Simulation summary

Within r2SCAN+rVV10 with HSE06 band edges, the cubic CaS(100)/cubic Mg2Sn(111) heterojunction is found to have a band offset VBM(CaS) − VBM(Mg2Sn) of -3.16 eV and a band offset CBM(CaS) − CBM(Mg2Sn) of 0.190 eV. Pm-3m KZnF3(110) on Pnma LaGaO3(100) was studied in r2SCAN+rVV10, where its work of separation W_sep equals 2.15 J/m2, its shortest nearest-neighbour distance across the interface equals 1.94 Å and its interfacial dipole shift equals 0.349 eV. Within r2SCAN+rVV10, trigonal MgCl2(0001)/rhombohedral LaCuO2(01-12) is found to have a work of separation W_sep of 0.243 J/m2, a shortest nearest-neighbour distance across the interface of 3.06 Å and an interfacial dipole shift of -0.144 eV. trirutile MgSb2O6(100)/cubic GaN(110) was studied in r2SCAN+rVV10, where its work of separation W_sep equals 3.63 J/m2, its shortest nearest-neighbour distance across the interface equals 1.84 Å and its interfacial dipole shift equals 1.63 eV.